First-principles data

We ran DFT-r2SCAN on cubic AuScGe (F-43m, no. 216) (at 300 K) and found that its force from third-order IFCs as % of that from second-order IFCs at classical thermal displacements is 16, its 4ph percentage of the scattering rate of heat-carrying modes is 8 and its coherence contribution to lattice thermal conductivity in percent is 1. When CdZnGe2As4 (I-4) (at 600 K) is calculated with DFT-r2SCAN, the force from third-order IFCs as % of that from second-order IFCs at classical thermal displacements is 24, the 4ph percentage of the scattering rate of heat-carrying modes is 18 and the coherence contribution to lattice thermal conductivity in percent is 3. We ran r²SCAN+U on tetragonal CoSr2BaO5 (I4/mcm, no. 140) (at 300 K) and found that its force from third-order IFCs as % of that from second-order IFCs at classical thermal displacements is 19, its 4ph percentage of the scattering rate of heat-carrying modes is 13 and its coherence contribution to lattice thermal conductivity in percent is 23. When Ca4Bi2O9 (P-3c1) (at 300 K) is calculated with DFT-r2SCAN, the force from third-order IFCs as % of that from second-order IFCs at classical thermal displacements is 17, the 4ph percentage of the scattering rate of heat-carrying modes is 3 and the coherence contribution to lattice thermal conductivity in percent is 7. We ran DFT-r2SCAN on tetragonal YLaO2Te (I4mm, no. 107) (at 600 K) and found that its force from third-order IFCs as % of that from second-order IFCs at classical thermal displacements is 21, its 4ph percentage of the scattering rate of heat-carrying modes is 18 and its coherence contribution to lattice thermal conductivity in percent is 7. We ran DFT-r2SCAN on rhombohedral neodymium aluminate (NdAlO3) (R-3c, no. 167) (at 300 K) and found that its force from third-order IFCs as % of that from second-order IFCs at classical thermal displacements is 12, its 4ph percentage of the scattering rate of heat-carrying modes is 11 and its coherence contribution to lattice thermal conductivity in percent is 8. We ran DFT-r2SCAN on trigonal barium magnesium niobate (Ba3MgNb2O9) (P-3m1, no. 164) (at 300 K) and found that its force from third-order IFCs as % of that from second-order IFCs at classical thermal displacements is 14, its 4ph percentage of the scattering rate of heat-carrying modes is 6 and its coherence contribution to lattice thermal conductivity in percent is 10. When huntite-type ytterbium aluminum borate (at 300 K) is calculated with DFT-r2SCAN, the force from third-order IFCs as % of that from second-order IFCs at classical thermal displacements is 12, the 4ph percentage of the scattering rate of heat-carrying modes is 9 and the coherence contribution to lattice thermal conductivity in percent is 12. When cubic Co3V (Pm-3m, no. 221) (at 300 K) is calculated with DFT-r2SCAN, the force from third-order IFCs as % of that from second-order IFCs at classical thermal displacements is 14, the 4ph percentage of the scattering rate of heat-carrying modes is 21 and the coherence contribution to lattice thermal conductivity in percent is 1. We ran r²SCAN+U on Ba2NiWO6 (Fm-3m) (at 300 K) and found that its force from third-order IFCs as % of that from second-order IFCs at classical thermal displacements is 16, its 4ph percentage of the scattering rate of heat-carrying modes is 6 and its coherence contribution to lattice thermal conductivity in percent is 5. When BaRh(PO4)2 (C2/m) (at 600 K) is calculated with DFT-r2SCAN, the force from third-order IFCs as % of that from second-order IFCs at classical thermal displacements is 20, the 4ph percentage of the scattering rate of heat-carrying modes is 30 and the coherence contribution to lattice thermal conductivity in percent is 31. We ran DFT-r2SCAN on orthorhombic AlCuSeS (I212121, no. 24) (at 300 K) and found that its force from third-order IFCs as % of that from second-order IFCs at classical thermal displacements is 20, its 4ph percentage of the scattering rate of heat-carrying modes is 13 and its coherence contribution to lattice thermal conductivity in percent is 2. When CoAuS2 (P63/mmc) (at 600 K) is calculated with DFT-r2SCAN, the force from third-order IFCs as % of that from second-order IFCs at classical thermal displacements is 21, the 4ph percentage of the scattering rate of heat-carrying modes is 19 and the coherence contribution to lattice thermal conductivity in percent is 1. We ran DFT-r2SCAN on monoclinic Pt2CuCa7O12 (C2, no. 5) (at 600 K) and found that its force from third-order IFCs as % of that from second-order IFCs at classical thermal displacements is 22, its 4ph percentage of the scattering rate of heat-carrying modes is 15 and its coherence contribution to lattice thermal conductivity in percent is 42. When orthorhombic SnScAgS4 (Imma, no. 74) (at 300 K) is calculated with DFT-r2SCAN, the force from third-order IFCs as % of that from second-order IFCs at classical thermal displacements is 20, the 4ph percentage of the scattering rate of heat-carrying modes is 10 and the coherence contribution to lattice thermal conductivity in percent is 11. When monoclinic Ti2Sc2O7 (C2/m, no. 12) (at 600 K) is calculated with DFT-r2SCAN, the force from third-order IFCs as % of that from second-order IFCs at classical thermal displacements is 21, the 4ph percentage of the scattering rate of heat-carrying modes is 21 and the coherence contribution to lattice thermal conductivity in percent is 24.